DFT results

Au<sub>2</sub>Ca<sub>2</sub>InPd<sub>5</sub> [#127]; r²SCAN; orbital-resolved DOS at E<sub>F</sub> for Ca 3d (eV⁻¹ per Ca atom): 0.18; orbital-resolved DOS at E<sub>F</sub> for Pd 4d (eV⁻¹ per Pd atom): 0.18; orbital-resolved DOS at E<sub>F</sub> for Au 5d (eV⁻¹ per Au atom): 0.059; orbital-resolved DOS at E<sub>F</sub> for In 5s (eV⁻¹ per In atom): 0.077; orbital-resolved DOS at E<sub>F</sub> for In 5p (eV⁻¹ per In atom): 0.69
NaPuF5 [P-1]; r²SCAN; cell volume per atom: 14.0 Å3/atom
RbLi6OsO6 [R-3m]; r²SCAN shifted to the HSE06 gap; n(E ⊥ c) at 589 nm: 1.99; refractive index n in the crystallographic c direction at λ = 589 nm: 1.94
V3S5 [P-1]; r²SCAN; magnetic moment per atom: 0.62 μ_B/atom